{"formula": "Rb₂NaMnO₄", "sg": "P2₁/m", "case": "S(O) (site 1 of 3), substituted fraction x = 1/16", "xc": "BEEF-vdW", "net spin moment of the cell [μB]": 8.003, "largest spin moment on one atom [μB]": 1.590}
{"formula": "magnesium monoxide (MgO)", "case": "Nb(Mg), doped with 12.5% niobium", "xc": "r2SCAN+SOC", "net spin moment of the cell [μB]": 2.998, "largest spin moment on one atom [μB]": 2.099, "largest orbital moment on one atom, in size [μB]": 0.032}
{"formula": "Cu2HfBr6", "sg": "R-3", "case": "neutral Hf vacancy, 36-atom cell", "xc": "DFT-LDA", "net spin moment of the cell [μB]": 3.994, "largest spin moment on one atom [μB]": 0.303}
{"formula": "Ga₅Al₃N₇P", "sg": "P3m1", "case": "Fe(Ga) (site 2 of 5), doped with 20% iron", "xc": "SOGGA11", "remark": "doubtful: the moment doesn't fit the electron count, so bands are partly filled on this k-mesh", "net spin moment of the cell [μB]": 3.666, "largest spin moment on one atom [μB]": 3.163}